1. TiSi2/AlGaAs2(001) stack: r2SCAN with HSE06 band edges (remark: this method failed a lab check: a barrier's change between two contacts on one III–V crystal; this method failed a lab check: a barrier's change between two nitrides or other such compounds on Si or Ge) n-type barrier height 0.80 eV, p-type barrier height 0.94 eV
2. PtSn/F-terminated diamond(111) stack: r2SCAN with HSE06 band edges (remark: this method failed its lab check) n-type barrier height 0.76 eV, p-type barrier height 4.53 eV
3. Zn/BAs(110) stack: r2SCAN with HSE06 band edges (remark: this method failed a lab check: a barrier's change between two contacts on one III–V crystal; this method failed a lab check: a barrier's change between two nitrides or other such compounds on Si or Ge) n-type barrier height 1.57 eV, p-type barrier height 0.19 eV
4. Zr3In/3C-SiC(001) stack: r2SCAN with HSE06 band edges (remark: this method failed its lab check) n-type barrier height 0.17 eV, p-type barrier height 2.05 eV
5. PdGa5/ZnO(000-1) stack: r2SCAN with HSE06 band edges (remark: this method failed its lab check) n-type barrier height -0.32 eV, p-type barrier height 2.82 eV
6. I41md TaP(101) on Pm-3m RbCaF3(100): r2SCAN+rVV10 with HSE06 band edges (remark: this method failed a lab check: a barrier's change between two metals on one substrate) n-type barrier height 2.67 eV, p-type barrier height 6.05 eV
7. NbIr3/Ga2AsSb(110) stack: r2SCAN with HSE06 band edges (remark: this method failed its lab check) n-type barrier height 0.26 eV, p-type barrier height 0.15 eV
8. PdGa/AlAs(110) stack: r2SCAN with HSE06 band edges (remark: this method failed its lab check) n-type barrier height 0.99 eV, p-type barrier height 1.00 eV
9. NaCl-type ErAs(100) on a SiC(110) [F-43m] substrate: r2SCAN+rVV10 with HSE06 band edges (remark: this method failed a lab check: a barrier's change between two metals on one substrate; 4f levels left out) n-type barrier height 0.59 eV, p-type barrier height 1.63 eV
10. Rh(001)/Na2O(111) (antifluorite type) interface: r2SCAN+rVV10 with HSE06 band edges n-type barrier height 2.55 eV
11. Pt on 4H-SiC(0001): r2SCAN with HSE06 band edges (remark: this method failed its lab check) n-type barrier height 1.90 eV, p-type barrier height 1.24 eV [measured: Pt on SiC (4H): Schottky barrier for electrons 1.39 eV (film, (0001) face, n-type, metal sputtered at 200 C, I-V)]
12. cubic HfN(100) on a hexagonal WSe2(0001) substrate: r2SCAN+rVV10 with HSE06 band edges (remark: this method failed a lab check: a barrier's change between two metals on one substrate) n-type barrier height 0.37 eV, p-type barrier height 1.04 eV
13. I4/mmm NbGa3(101) on P63mc ZnS(10-10) [4H polytype]: r2SCAN+rVV10 with HSE06 band edges (remark: this method failed a lab check: a barrier's change between two metals on one substrate) n-type barrier height 1.77 eV, p-type barrier height 1.67 eV
14. Pd(111)/Mg2SiO4(100) (olivine type) interface: r2SCAN+rVV10 with HSE06 band edges n-type barrier height 3.96 eV
15. Au5Sn/GaN(000-1) stack: r2SCAN with HSE06 band edges (remark: this method failed its lab check) n-type barrier height 1.53 eV, p-type barrier height 1.62 eV
16. I4/mcm Mo5Si3(100) on Fm-3m BaTe(100): r2SCAN+rVV10 with HSE06 band edges (remark: this method failed a lab check: a barrier's change between two metals on one substrate) n-type barrier height -0.01 eV, p-type barrier height 2.06 eV